Computed values

## tetragonal MnOsAl in #129
HSE12 results
remark: without LO-TO splitting
highest phonon wavenumber at q = 0 (without LO–TO splitting): 400 cm⁻¹

## tetragonal Rb2CdF2Cl2 in #139
r2SCAN results
remark: without LO-TO splitting
highest phonon wavenumber at q = 0 (without LO–TO splitting): 316 cm⁻¹

## rhombohedral Hf3S in #167
rev-vdW-DF2 results
remark: without LO-TO splitting
highest phonon wavenumber at q = 0 (without LO–TO splitting): 413 cm⁻¹

## CaZrHf2O7 in C2
PBEsol results
remark: without LO-TO splitting
highest phonon wavenumber at q = 0 (without LO–TO splitting): 838 cm⁻¹

## cubic CoRu7 in #225
PET-OMat-S (machine-learned potential) results
remark: without LO-TO splitting
highest phonon wavenumber at q = 0 (without LO–TO splitting): 191 cm⁻¹

## orthorhombic CdZnSeTe in #24, 6 GPa
PBEsol results
remark: without LO-TO splitting
highest phonon wavenumber at q = 0 (without LO–TO splitting): 243 cm⁻¹

## cubic MgHfAuZn in #216
PBEsol+SOC results
remark: without LO-TO splitting
highest phonon wavenumber at q = 0 (without LO–TO splitting): 253 cm⁻¹

## trigonal SrFe2Sb2 in #164, fixed SrMn2Sb2 cell
HSE06 results
remark: doubtful: it relaxed to a cell whose proportions differ from the given one's by over 8%; without LO-TO splitting
highest phonon wavenumber at q = 0 (without LO–TO splitting): 197 cm⁻¹